Within MACE-MPA-0 (machine-learned potential), NiAg₅ [Cmmm] (biaxially strained by +1.5% in the (001) plane, cell otherwise fixed) is found to have a wavenumber of the lowest-lying optical phonon at the Brillouin zone centre (negative if imaginary) of 78.57 cm⁻¹.